Simulation summary

According to r2SCAN+rVV10, the reaction Ru(EtCp)2 → C14H17Ru* + H* (by C-H scission; Ru(EtCp)2 = bis(ethylcyclopentadienyl)ruthenium) at a full inhibitor layer of 1,3-dimethylimidazol-2-ylidene (bound by IMe → C5H7N2* + ½ H2; 3.8 per nm²), less one molecule per cell, on bare Ru(0001) (1.57 nm² cell) has a Bader charge of the reacting Ru atom at the transition state of 0.08 e, a Bader charge of the reacting C atom at the transition state of -0.24 e and a Bader charge of the reacting H atom at the transition state of -0.01 e.